β-Si$_{3}$N$_{4}$(0001) slab terminated by 6.0 NH$_{2}$ and 6.0 NH per square nanometer of surface, I atom (in H7HfIN3Si; bonded to Si) of the adsorbed product of the step Hf-N-H* + SiH2I2 → Hf-N-SiH2I* + HI (earlier: HfCl4 binds at N-H and loses Cl as HCl, then NH3 replaces the grafted group's Cl with NH2, releasing HCl (three times)), coverage 0.67 per nm²; r2SCAN+rVV10 (remark: the product may have lower forms); d(I–Si): 2.55 Å; height above the topmost non-hydrogen atom of the adsorbate-free surface: 2.9 Å
clean Cu(111), I atom (in ISi; bonded to Si) of reacted SiI4 (split into ISi (on Cu) and 3 × I (on Cu)), coverage 1.14 per nm²; r2SCAN+rVV10 (remark: other products may be lower); d(I–Si): 2.44 Å; height above the topmost non-hydrogen atom of the adsorbate-free surface: 4.1 Å